compound  symmetry  case  functional  remark  result
the aqueous cleavage of the Si-N bond of Si(OPO(OH)2)(OH)2-NHSiH3 (a cluster model of nitride in phosphoric acid) by HF with H3PO4  -  3 further explicit waters, etchant at 1 mol/L, its parts already together, an alternative to the lowest path found, associative path  PBE0-D3(BJ)/SMD//B3LYP-D4  this method missed its lab check; ωB97M-V's Si-N barriers are far below those from measured etch rates  overall free-energy barrier ΔG‡ (25 °C, largest climb from the reactants or any earlier minimum) 29.1 kJ mol⁻¹
La/V-codoped ZrO₂ in the antipolar Pbca phase, 9.38 cation% La and 9.38 cation% V  -  stress-free, one quasi-random Zr26La3V3O64 cell  PBEsol  not checked against measurements  shortest axis of the pseudocubic unit cell 5.055 Å; intermediate edge length of the pseudocubic cell 5.108 Å; longest cell edge in the pseudocubic setting 5.274 Å
solid Mo(C9H14N2)(CO)5 (C9H14N2 has SMILES C=CCN1[C-]=[N+](CC=C)CC1)  -  molecular crystal, space group P21/c, 4 formula units per primitive cell, hypothetical packing copied from the W analogue  PBE0-D4//rev-vdW-DF2  the same calculation in rev-vdW-DF2 missed its lab check on differences between like compounds  static energy of sublimation ΔE_sub, phonons and molecular vibrations excluded 115.9 kJ mol⁻¹; ΔH_sub(298 K) 110.6 kJ mol⁻¹; D4 contribution to ΔE_sub (static) 121.2 kJ mol⁻¹
amorphous Ga-Zn oxide (Ga:Zn = 1:5)  -  Zn atom (bonded to 5 O at 2.01 to 2.47 Å), defect-free, quenched sample 6  HSE06 on r2SCAN geometries  such values missed their lab check; a learned potential made the glass  C_Q(⁶⁷Zn) -16.7 MHz
α-quartz silicon(IV) oxide  -  Kᵢ–Mg_Si pair, charge 0, spin 1/2, about C1 symmetry, nucleus: Mg with 4 O at 1.82 to 2.03 Å, part of the defect, 1.88 Å from the atom with the most spin  DD-PBE0 on HSE06 geometries  HSE06, which gave the structure, may spread the hole too far; the isotropic part lacks core polarization  isotropic hyperfine constant a(²⁵Mg) 4.45 MHz; anisotropic ²⁵Mg hyperfine coupling constant b (A∥ = a + 2b) -0.26 MHz
polar orthorhombic (Pca21) HfO2 with Sr on 3.12% of the cation sites and compensating vacancies on 1.56% of the O sites  -  (001) film at +2% biaxial strain, one quasi-random Hf31SrO63 cell, uniform polarization reversal with the polar and spacer layers swapping roles  r2SCAN  not checked against measurements  energy barrier to polarisation reversal, ΔE_b 14.0 meV per formula unit; ΔE between final and initial polarization states, E_final − E_initial, with dopants kept on their original sites 11.4 meV per formula unit; P_s along c (ΔP/2) 39.3 μC/cm²
nickel monosilicide (NiSi)  Pnma  V randomly substituted for Ni, 3.1 per 100 lattice sites, or 6% of the Ni sites, begun with parallel moments  LDA on PBEsol geometries  -  site-averaged absolute magnetic moment 0.00 Bohr magnetons; maximum absolute atomic magnetic moment 0.00 Bohr magnetons
F⁻-induced Ge–O bond scission of Ge(OH)₃-OH in water  -  3 further explicit waters, etchant at 1 mol/L, associative path  ωB97M-V/SMD//B3LYP-D4  this method missed its lab check  ΔG of the adduct intermediate with respect to the separate reactants at 25 °C 9.3 kJ mol⁻¹; G(TS2) − ΣG(isolated reactants) for Ge–O bond breaking with 2 H transfers at 25 °C 70.7 kJ mol⁻¹; ΔG_PC relative to isolated reactants (T = 25 °C) 45.1 kJ mol⁻¹
otherwise bare Ge(001)-(2×1)  -  reaction Ga(C2H5)2* → GaC2H5* + H* + C2H4(g) (β-hydride elimination; the group's β H atom goes to a surface Ge atom that is three or more bonds from its site) at the two atoms of one dimer (Ge-Ga(C2H5)2 and Ge-H), 2.56 nm² cell  r2SCAN+rVV10  the surface rearranged as it relaxed  formed H-Ge bond length in the final state (FS) 1.54 Å
hydroxylated monoclinic HfO2(-111), with 2.3 terminal OH, 2.3 bridging OH and 2.3 H2O per nm²  -  recoil ejection of Hf from the surface, kick along the outward normal to the Hf atom, which has 6 Hf-O bonds to the surface and lies 2.31 Å below the highest atom, 1.31 nm² cell at 0 K, one trajectory after a recoil of 20.85 eV  r2SCAN molecular dynamics  may be off, as the trajectory didn't conserve energy well  θ of ejected HfO(OH)₂ (from the normal, on clearing the surface) 41 °; translational kinetic energy of HfO(OH)₂ parallel to the surface at the moment of escape 0.72 eV; E_kin (rot. + vib.) of the outgoing HfO(OH)₂ as it escapes the surface 2.22 eV; slab KE as the HfO(OH)₂ fragment clears the surface 3.67 eV; Δr_max of the slab atoms as the ejected HfO(OH)₂ comes clear 2.70 Å
bulk AlSb (F-43m) in which Te substitutes for 6.25% of the Sb (N_Te = 1.1×10²¹ cm⁻³)  -  periodic array of neutral dopants, at the undoped r2SCAN+rVV10 lattice, no spin-orbit coupling  HSE06 on r2SCAN geometries  this method missed its lab check  theoretical bandgap shift upon doping, measured between the host-like band edges -0.008 eV
zircon-type ZrSiO₄  -  V_O–Al_Si pair, charge 0, spin 1/2, about Cs symmetry, nucleus: Zr with 7 O at 2.09 to 2.23 Å, 3.07 Å from the atom with the most spin  HSE06  the isotropic part lacks core polarization  anisotropic component (A∥ − A_iso)/2 of the ⁹¹Zr hyperfine tensor -6.08 MHz
N on O's site near the interface of amorphous HfO2 on amorphous InGaZn4O7  -  1.9 Å into the amorphous InGaZn4O7 from interface 2, at a site bonded to 1 Ga + 1 In + 2 Zn  r2SCAN  one site in one model; a nearby site is lower; a lower state of another sort isn't counted; includes a wider rearrangement of the stack; not converged with the cell's size; the same calculation in HSE06 missed its lab check  effective correlation energy U_eff at charge state +4 -0.21 eV; effective correlation energy U_eff at charge state +3 1.22 eV
cobalt disilicide (CoSi₂)  Fm3̄m  In_Co center, rich limits set by the pure elements or spontaneous vacancies, ignoring other compounds  optB86b-vdW on r2SCAN geometries  not checked against measurements  defect formation energy of dissolved In, Co-rich chemical potentials, bulk In reference 4.12 eV; defect formation energy of dissolved In, Si-rich chemical potentials, bulk In reference 2.77 eV
beta-Ga2O3  C2/m  Mg on Ga's site next to Mg on Ga's site, charge +1, spin 3/2, on the Ga site with 6 O at a mean 2.00 Å and the Ga site with 6 O at a mean 2.00 Å, about C1 symmetry  DD-PBE0 on HSE06 geometries  -  N↑ − N↓ summed over all Ga atoms -0.05 electrons; N↑ − N↓ summed over all Mg atoms -0.01 electrons; N↑ − N↓ summed over all O atoms 3.06 electrons
hydroxylated α-Al2O3(0001), with 15.3 bridging OH per nm², after adsorbing 2.9 HCl per nm²  -  removal of one surface atom as AlCl3(g), 1.37 nm² cell  RPBE//r2SCAN+rVV10  not checked against measurements; an upper bound  minimum removal energy over the sites sampled, any ligands coming from the surface 2.42 eV
reaction NiCp2(g) + 10 O2(g) → Ni(s) + 10 CO2(g) + 5 H2(g)  -  -  optB88-vdW//rev-vdW-DF2  this method missed its lab check, putting depositions too far uphill  ΔE_rxn (electronic) -41.85 eV; Gibbs free energy change at 200 °C for gaseous reactants and products each at 1 bar -44.28 eV; Gibbs free energy change at 300 °C for gaseous reactants and products each at 1 bar -44.67 eV; Gibbs free energy change at 400 °C for gaseous reactants and products each at 1 bar -45.09 eV
gaseous Sb(SH)  -  name: (sulfanyl)antimony  G0W0@ωB97X-D3(BJ)//ωB97X-D3(BJ)  not checked against measurements  E_B of occupied level 1 (numbered from the HOMO, degenerate levels grouped) 8.0 eV; E_B of occupied level 2 (numbered from the HOMO, degenerate levels grouped) 8.7 eV; E_B of occupied level 3 (numbered from the HOMO, degenerate levels grouped) 10.0 eV; E_B of occupied level 4 (numbered from the HOMO, degenerate levels grouped) 10.7 eV; E_B of occupied level 5 (numbered from the HOMO, degenerate levels grouped) 11.1 eV; E_B of occupied level 6 (numbered from the HOMO, degenerate levels grouped) 13.7 eV
TiN  Fm-3m  cleavage through a sheet of O on N sites in the (100) plane, 2.79 O per nm² or 1 per 4 primitive cells of the plane, neutral cell, cut between atomic planes 2.12 Å apart, with Ti and N outermost on both sides  r2SCAN  not checked against measurements  relaxed ΔW_sep per O atom (bulk-to-surface E_seg, negative if embrittling) -0.31 eV; relative change in relaxed work of separation with respect to the pure crystal -4.6 %; relaxed cleavage energy (sum over both faces) 2.82 J/m²
bare anatase TiO2(101)  -  reaction Ti* + 2 Ga(CH3)3(g) → [2 Ga in Ti's place, with 2 CH3 adsorbed]* + Ti(CH3)4(g) at a top Ti atom (originally bonded to 5 O), 1.55 nm² cell  rev-vdW-DF2//r2SCAN+rVV10  not checked against measurements; a state may be metastable  conversion reaction energy 2.53 eV
wurtzite GaN  P63mc  Mg on Ga's site next to Zn on Ga's site, charge -1, spin 1/2, about C1 symmetry, nucleus: N with 3 Ga at 1.92 to 1.94 Å and 1 Zn at 2.01 Å, 3.15 Å from the atom with the most spin  r2SCAN on HSE06 geometries  in a test radical the isotropic part was over 25% off the all-electron value  ¹⁴N Fermi contact hyperfine constant 12.8 MHz; ¹⁴N anisotropic hyperfine constant b (A∥ = a + 2b) 6.91 MHz
perovskite (BaTiO₃)_8 containing 4 Ba-site Bi and 4 Ti-site Sc  -  one quasi-random cell, stress-free, space group Cc, pseudocubic axes a ≤ b ≤ c  r2SCAN+rVV10  not checked against measurements; includes local shifts around the defects  polar displacement parallel to a averaged over titanium sites 0.060 Å; mean polar displacement Δ_Ti along b 0.060 Å; average polar displacement of Ti along c 0.299 Å
gas-phase reaction MoCp2 + Si(NH2)(OSiH3)3 → MoH(NHSi(OSiH3)3)Cp2  -  second reactant: a molecular model of an amino group on oxide; surface modeled: silicon oxynitride  transition-state theory with Eckart tunneling on PW6B95-D3(BJ)//ωB97X-D3(BJ)  not checked against measurements; needs a change of spin, so may be far slower; another path, which needs no crossing of spins, may set the rate  log10 of the HPL rate coefficient (cm³ molecule⁻¹ s⁻¹) on the singlet PES at 100 °C -21.1; log10 of the HPL rate coefficient (cm³ molecule⁻¹ s⁻¹) on the singlet PES at 200 °C -20.4; log10 of the HPL rate coefficient (cm³ molecule⁻¹ s⁻¹) on the singlet PES at 300 °C -20.0; log10 of the HPL rate coefficient (cm³ molecule⁻¹ s⁻¹) on the singlet PES at 400 °C -19.6
amorphous mixed oxide of indium, gallium and zinc in the atomic proportions 4:1:1  -  O atom (bonded to 1 In, 1 Ga and 1 Zn; to 1 In, 1 Ga and 2 Zn without the defect; 3.19 Å from the defect) at an O vacancy (charge +2; the missing O was bonded to 2 In and 1 Ga; nearest metals Ga at 2.2 Å, In at 2.3 Å, In at 2.4 Å, Zn at 3.0 Å and In at 3.0 Å)  r2SCAN  not checked against measurements; a learned potential made the glass; includes a lasting rearrangement of the glass; without the cell's charged background, about 0.2 eV higher per unit of positive charge; with the core hole its sign may differ  initial-state oxygen 1s core-electron binding energy minus its mean value in the film without defects 0.00 eV; initial-state ΔBE(O 1s) vs. the same atom without the defect -0.69 eV